Calculated properties

Within r2SCAN with half a core hole, an O atom (neighbours Zn at 1.92 Å (which has 4 O), In at 2.07 Å (5 O), In at 2.10 Å (6 O), In at 2.42 Å (6 O); 1.86 Å from the defect) at an O vacancy (charge +2; the missing O was bonded to 3 In and 1 Zn; nearest metals Zn at 1.9 Å, In at 2.3 Å, In at 2.6 Å, In at 2.7 Å and In at 3.2 Å) in amorphous In-Zn oxide (In:Zn = 2:1) (remark: such values missed their lab check; a learned potential made the glass) is found to have a shift of the onset of the O K-edge absorption (relative to the same atom without the defect) of 0.47 eV and a shift of the centroid of the O K-edge absorption (relative to the same atom without the defect) of 0.07 eV.

the reaction Ir(MeCp)(chd)* → Ir(chd)* + (MeCp)* on Ir(211) precovered with 1.6 (MeCp) per nm² (1.82 nm² cell, chd: 1,3-cyclohexadiene) was studied in harmonic transition-state theory on r2SCAN+rVV10//rev-vdW-DF2 (remark: the same calculation in rev-vdW-DF2 missed its lab check on clean surfaces' barriers; an adsorbate's ring lies on the surface, and has nearly left its metal; may be too fast, as any rise to the separated fragments isn't counted), where its log10 of the forward rate constant in s⁻¹ (200 °C) equals 6.8, its log10 of the forward rate constant in s⁻¹ (300 °C) equals 8.1 and its log10 of the forward rate constant in s⁻¹ (400 °C) equals 8.9.

O interstitial near the m-HfO2(001)/a-SiO2 interface (5.2 Å into amorphous SiO2 from interface 2, bonded to 1 O + 2 Si at charge +1 and to 2 Si at charge -2) was studied in TASK (remark: one site in one model; a metastable level in HSE06; the defect moves or rebonds away from this site; not converged with the cell's size; the same calculation in HSE06 missed its lab check), where its transition level above valence band of monoclinic HfO2 (-1/-2) equals 1.45 eV.

wurtzite ZnO alloyed with Na and In at 4.17% and 4.17% of the cation sites, respectively (fully relaxed, one Zn44Na2In2O48 SQS, uniform switching through the layered hexagonal (P6_3/mmc) structure) was studied in r2SCAN+rVV10 (remark: this method missed its lab check; real films switch at far lower fields), where its intrinsic coercive field from the path's steepest slope (forward) equals 14.1 MV/cm and its intrinsic coercive field from the path's steepest slope (backward) equals 13.7 MV/cm.

Within r2SCAN+rVV10, cation-deficient wurtzite Zn0.67Mg0.33O with 4.17% of cation sites vacant to compensate Ge on 4.17% of cation sites (zero pressure, one Zn28Mg16Ge2O48 SQS) is found to have a volume per cation site of 23.38 Å³, a c/a ratio of 1.578 and a mean internal parameter u of 0.3909.

The (10-10) surface of MoC [P-6m2] (WC-type structure, 17.7 Å slab, with a stepped cut in a cell of 5.64 × 5.82 Å, on one of the slab's two faces, for the outermost C atom) was studied in r²SCAN, where its Bader charge (the lower of its 2 distinct values) equals -1.41 e, its Bader charge (the higher of its 2 distinct values) equals -1.21 e, its shortest C-Mo distance (the lower of its 2 distinct values) equals 2.087 Å and its shortest C-Mo distance (the higher of its 2 distinct values) equals 2.138 Å.

Within r²SCAN, a Zn atom (bonded to 4 O; 3.24 Å from the defect) at an O vacancy holding one H (charge +1; as H on metal; the missing O was bonded to 2 In, 1 Ga and 1 Zn; nearest metals Ga at 1.7 Å, In at 2.2 Å, In at 2.5 Å, Zn at 2.5 Å and Ga at 3.2 Å) in amorphous In-Ga-Zn oxide (In:Ga:Zn = 2:1:3) (remark: such values missed their lab check; a learned potential made the glass; the sign means little, as η is near 1) is found to have a quadrupole coupling C_Q of ⁶⁷Zn of 29.4 MHz and a field-gradient asymmetry η of 0.92.

Within PBEsol molecular dynamics, one impact of a neutral 25 eV Kr atom on Si(100)-(2×1), with one Cl on each dimer atom (incident along the normal, aimed at a point 0.1 Å from the highest Si atom, on a line that passes 0.75 Å from Cl 1.9 Å above the top and 0.10 Å from Si at the top, slab at 0 K) (remark: not checked against measurements; one trajectory, not a mean) is found to have a kinetic energy of the reflected Kr of 1.14 eV and a share of its energy that the reflected Kr keeps of 4.5 %.

Within ωB97M-V/SMD//B3LYP-D4, the second intermediate in the aqueous cleavage of the Si-Si bond of SiH2(SiH3)-SiH3 (a cluster model of silicon) by OH⁻ (no further explicit waters, etchant at 1 mol/L, associative path; at this point: with the bond broken and a new group on the center) is found to have a Si-Si Wiberg bond order (bond to the leaving group) of 0.03, an intrinsic atomic orbital charge on the central Si of 0.86 e, an intrinsic atomic orbital charge on the leaving Si of -0.27 e and a Si-O Wiberg bond order (new bond) of 0.78.

InN (P63mc) with Se on 6.25% of the N sites (2.0×10²¹ cm⁻³) (periodic array of neutral dopants, at the undoped r2SCAN lattice, no spin-orbit coupling) was studied in LAK on r2SCAN geometries (remark: not checked against measurements), where its band velocity relative to the undoped band's (corrected for the array's band folding, at the Fermi surface) equals 0.99, its spectral weight kept by the unfolded band (at the Fermi surface) equals 88 %, its share of the band on Se (at the Fermi surface) equals 1.5 % and its share of the band on the replaced atom before doping (at the Fermi surface) equals 3.7 %.

Within rev-vdW-DF2, the Cl-covered (7.8 atoms/nm²), Al/Ir-terminated IrAl(110) surface with one H adatom added (periodic surface cell of 1.02 square nanometres) (remark: this method missed its lab check on clean surfaces) is found to have a formation energy (against H2(g)) of -0.29 eV and a change in adsorption energy from the clean surface (positive if weaker) of 0.33 eV.

cubic platinum [Fm-3m, No. 225] (stretched along [111], otherwise unconstrained) was studied in r²SCAN (remark: a lower, probably false magnetic state was set aside), where its transverse strain (perpendicular to the load and to [1-10], at 1% tensile strain) equals -0.4 % and its transverse strain (perpendicular to the load and to [1-10], at 2.5% tensile strain) equals -0.9 %.

the reaction MoCp(CO)2(NO)* → Mo(cyclo[CCHCHCHCH])(CO)2(NO)* + H* on Mo(321) precovered with 6.6 CO per nm² (1.67 nm² cell) was studied in harmonic transition-state theory on r2SCAN+rVV10//rev-vdW-DF2 (remark: the same calculation in rev-vdW-DF2 missed its lab check on clean surfaces' barriers; may be too fast, as any rise to the separated fragments isn't counted), where its log10 of the forward rate constant in s⁻¹ (200 °C) equals -6.4, its log10 of the forward rate constant in s⁻¹ (300 °C) equals -3.1, its log10 of the forward rate constant in s⁻¹ (400 °C) equals -0.7 and its log10 of the reaction probability per collision from the gas (300 °C, if the layer doesn't block it) equals 0.0.

Within optB88-vdW on rev-vdW-DF2 geometries, an ordered monolayer of the alkyne C20H38 (R-C≡CH → RCC* + ½ H2, R = octadecyl) on clean Co(0001) (coverage 3.81 molecules nm⁻², 1 per surface cell) (remark: not checked against measurements; uncertain by about 0.2 μB) is found to have a change in the ferromagnetic slab's spin moment on coating of -1.9 μB per molecule.

V interstitial in a-Ta50Si20N30 (atom relaxed after insertion at the largest voids, unweighted mean over sites) was studied in PBEsol on r2SCAN geometries (remark: not checked against measurements; a learned potential made the glass; an estimate, as the glass settled further at some sites), where its solution energy (against bulk V) equals -0.53 eV.

Within LAK with a full core hole on r2SCAN geometries, an O atom (neighbours Ga at 1.88 Å (which has 4 O), Zn at 1.94 Å (4 O), In at 2.13 Å (5 O), In at 2.39 Å (6 O)) in amorphous indium gallium zinc oxide with an atomic ratio of In:Ga:Zn = 3:1:2 (no defects, quench #5, broadening = 1 eV, energy calibrated to expt. ZnO peak) (remark: not checked against measurements; a learned potential made the glass) is found to have a peak cross-section of the O K-edge absorption (1st of 2 peaks) of 1.14 Mb and a peak cross-section of the O K-edge absorption (2nd of 2 peaks) of 0.80 Mb.

an O vacancy near the interface of amorphous SiO2 on β-Ga2O3(-201) (0.4 Å into the amorphous SiO2 from interface 2, at a site bonded to 2 Ga + 1 Si) was studied in HISS (remark: one site in one model; the same calculation in HSE06 missed its lab check), where its effective correlation energy U (charge +1) equals 0.29 eV.

Within optB86b-vdW, a 4-layer stack of GaS in AbbA CaaC AccA CbbC stacking (sites lettered from the bottom, anions in capitals) (remark: not checked against measurements) is found to have a valence band maximum relative to the vacuum above of -5.911 eV and a conduction band minimum relative to the vacuum above of -4.114 eV.

The N_i defect in hexagonal vanadium aluminum carbide [P6_3/mmc, No. 194] (ground-state configuration, N adjacent to 3 Al and 2 V, for NH3 reacting to give dissolved N and free H2) was studied in RPBE on rescaled r2SCAN geometries (remark: not checked against measurements), where its solution energy (without zero-point energy) equals 0.58 eV and its solution energy (with zero-point energy from r2SCAN) equals 0.19 eV.

TS2 for Y–O cleavage in YCl2(H2O)-OY(OH)2(H2O) (Y2O3 cluster model) by F⁻ in water (3 further explicit waters, etchant at 1 mol/L, a path on which the metal first binds the new group; at this point: Y-O breaks and H transfer) was studied in ωB97M-V/SMD//B3LYP-D4, where its Y-O Wiberg bond order (bond to the leaving group) equals 0.15, its intrinsic atomic orbital charge on the central Y equals 1.25 e and its intrinsic atomic orbital charge on the leaving O equals -0.74 e.

Within HSE06-D3//r2SCAN+rVV10, MgCp2 adsorbed on bare Cu2O(111) (associative (non-dissociative) adsorption at 0.81 nm⁻²) (remark: not checked against measurements; partly dissociated, with a bond stretched by over 18%; a bond of the surface opens) is found to have an adsorption energy (negative if bound) of -2.69 eV.

polar orthorhombic (Pca21) ZrO2 with Zn on 3.12% of the cation sites and compensating vacancies on 1.56% of the O sites (clamped to the polar phase's (001) plane at -2% biaxial strain, in its own lowest orientation, one quasi-random Zr31ZnO63 cell) was studied in PBEsol (remark: not checked against measurements), where its energy relative to the polar Pca21 film equals -22.8 meV per formula unit.

nitrogen on the oxygen site near the interface of a-HfO2 on a-InGa3Zn2O8 (0.6 Å into the amorphous InGa3Zn2O8 from interface 1, at a site bonded to 1 Ga + 1 Hf + 1 Zn, Fermi level at the VBM of amorphous InGa3Zn2O8, against N2 molecules and O2 molecules) was studied in HISS (remark: one site in one model; includes a wider rearrangement of the stack; not converged with the cell's size; an unsure charge correction; not checked against measurements), where its formation energy (charge +5) equals -10.82 eV.

the aqueous cleavage of the Zn-O bond of Zn(OH)(H2O)2-OZn(OH)(H2O)2 (a cluster model of an oxide of In, Ga, Zn or Sn, such as IGZO or ITO) by NH2OH (by its O) (3 additional explicit H₂O, etchant at 1 mol L⁻¹, path starting with binding of the new group at the metal center) was studied in ωB97M-V/C-PCM//B3LYP-D4 (remark: this method missed its lab check; the change with temperature is unreliable; the metal has fewer neighbors than in many solids, so may react far more easily than its film; the metal may hold too few waters; ωB97M-V's barriers on metals are below measured ones; forms with a further bridge, which can be much lower, were left out), where its log10 of the Eyring rate per bond in s⁻¹ (80 °C, 1 mol/L of etchant) equals 7.1.

Within ωB97M-V//ωB97X-D3(BJ), the protolytic elimination of HCl from TiCl4 + CH3CH2OH to form Ti(CH3CH2O)Cl3 in the gas phase (remark: this method missed its lab check on activation energies) is found to have an activation enthalpy at 298 K (from separated reactants, singlet path) of 13.8 kJ/mol.

Within DD-PBE0 on HSE06 geometries, the Ni_Si defect in 3C-silicon carbide [F-43m, No. 216] (3C phase, 0 charge state, spin-1 state, near-Cs symmetry) is found to have a net spin on all the C atoms of 0.75 electrons, a net spin on all the Ni atoms of 1.11 electrons and a net spin on all the Si atoms of 0.15 electrons.

An O atom (neighbours Ga at 1.93 Å (which has 4 O), Ga at 1.97 Å (5 O), Ga at 1.99 Å (3 O), Zn at 2.07 Å (4 O); 3.2 Å from the defect) at an O vacancy holding one H (charge 0; as H on metal; the missing O was bonded to 3 Ga; nearest metals Ga at 1.7 Å, Ga at 2.0 Å, Ga at 2.0 Å, Zn at 3.5 Å and Ga at 3.5 Å) in amorphous ternary oxide containing gallium and zinc in a mole ratio of 2 to 1 was studied in r²SCAN (remark: a learned potential made the glass; this form is never the stable one in HSE06), where its net s spin on the atom (in its PAW sphere) equals 0.006 electrons and its net p spin on the atom (in its PAW sphere) equals 0.034 electrons.

The band of the C-H stretch of CH bonded to Al and two C (mixed with the C-H stretch of CH bonded to two C; one mode per cell) at the reacting site after the step RuCp2 → Ru(C5H5)* + C5H5* on clean Al(111) (slab model with a cell area of 1.1 nm²) was studied in PBEsol (remark: such values missed their lab check in r2SCAN+rVV10; the product may have lower forms), where its harmonic wavenumber equals 3094 cm-1.

An In atom (bonded to 5 O; 3.53 Å from the defect) at interstitial H (charge -1; as H on metal; nearest metals Ga at 1.5 Å, Ga at 2.8 Å, Ga at 3.0 Å, Ga at 3.3 Å and In at 3.4 Å) in amorphous ternary oxide containing indium and gallium in a mole ratio of 1 to 2 was studied in HSE06 on r2SCAN geometries (remark: such values missed their lab check, which had only other elements; a learned potential made the glass; usually not the lowest form at this charge), where its quadrupole coupling C_Q of ¹¹⁵In equals -232 MHz.

Within PBEsol, the band of the symmetric Si-Cl stretch of Cl bonded to Si (one mode per cell) at the reacting site after the step O-SiMe3* + Si2Cl6 → O-Si(SiCl3)Cl2* + SiMe3Cl (earlier: SiMe3(NMe2) binds at O-H and loses NMe2 as HNMe2; SiCl3 = trichlorosilyl) on hydroxylated (101) face of α-cristobalite SiO2 with 4.9 OH nm⁻² present as single silanols (slab model with a cell area of 1.6 nm²) (remark: not checked against measurements; the product may have lower forms; less sure, as it couples to atoms that were held; rough, from few k-points) is found to have an infrared intensity (per cell, summed over both in-plane directions) of 47 km/mol.

B on Si's site next to Si on N's site in β-Si3N4 [P63/m] (on the N site with 3 Si neighbours at a mean 1.74 Å, net spin 1 μB at charge -1 and 0 μB at charge -2, in a metastable form at charge -1) was studied in HISS (remark: one charge is never the lowest (negative U); the same atoms are lower as another defect), where its mass-weighted displacement ΔQ between the charge states (-1/-2) equals 2.55 amu^½ Å and its largest displacement of an atom between the charge states (-1/-2) equals 0.41 Å.

N_Si + H near the SiO2/Si(001) interface (model 2) (a-SiO2 side of interface 1, d = 0.8 Å) was studied in HSE06 (remark: one site in one model; includes a wider rearrangement of the stack; its rebonding leaves an atom further out short of a bond; its depth differs with its charge; not checked against measurements), where its passivation reaction energy (negative if exothermic) exchanging atoms with H2 molecules (Fermi level at mid-gap of Si) equals -1.62 eV.